Simulation summary

[r²SCAN+rVV10] P42/nmc tetragonal Hf₀.₅Zr₀.₅O₂, Y on 12.5% of cation sites, compensating O vacancies on 3.12% of O sites, coherent with the (111) plane of the polar phase at -2% biaxial strain, in its own most stable orientation, one SQS supercell (Hf₁₄Zr₁₄Y₄O₆₂) (remark: not checked against measurements): average ion-clamped dielectric constant ε∞ = 4.79
[HSE] monoclinic (P21/c) HfO2 with Ba on 3.12% of the cation sites and Nb on 6.25% of the cation sites, stress-free, one quasi-random Hf29Nb2BaO64 cell (remark: not checked against measurements): average ion-clamped dielectric constant ε∞ = 4.36
[r²SCAN] P42/nmc tetragonal Hf₀.₅Zr₀.₅O₂, Zn on 6.25% of cation sites, compensating O vacancies on 3.12% of O sites, stress-free, Hf₁₅Zr₁₅Zn₂O₆₂ SQS supercell, one configuration (remark: not checked against measurements): average ion-clamped dielectric constant ε∞ = 4.81
[DFT-LDA] tetragonal (P42/nmc) HfO2 with La on 6.25% of the cation sites and Nb on 6.25% of the cation sites, stress-free, one quasi-random Hf28La2Nb2O64 cell (remark: not checked against measurements): average ion-clamped dielectric constant ε∞ = 5.30